[PBEsol] ordered Ge0.5Si2.5N4 [I-4], C atom occupying a N lattice site (next to 1 Ge and 2 Si), 1 in 16: lattice constant a = 6.526 Å, length of lattice vector c = 6.571 Å, doped-site bond distance d_avg, averaged over the 3 nearest neighbours = 1.835 Å, per-atom volume change ΔV/V0 = 1.154 %
[PBE] HfZrSi2O8 [I-4m2], Al substituting for Si (site 1 of 2), 25% Al: lattice constant a = 6.678 Å, length of lattice vector c = 6.110 Å, doped-site bond distance d_avg, averaged over the 4 nearest neighbours = 1.763 Å, per-atom volume change ΔV/V0 = 1.691 %
[PBEsol] In (indium), (001)-oriented slab, about 7 Å thick: lattice constant a = 3.723 Å, avg. NN distance rNN = 3.185 Å, thickness excluding van der Waals radii = 5.379 Å
[PBEsol] Al1 In1 Mg1 O4 [Imma]: lattice constant a = 5.926 Å, cell parameter along the b axis = 6.129 Å, length of lattice vector c = 8.615 Å